{"compound": "Mg3Hf4Zr2N3", "space_group": "P-1", "method": "hybrid DFT (HSE06)", "remark": "doubtful", "ΔE_mix vs. C2/m MgZr2N and C2/m MgHf2N [meV/atom]": -2.378}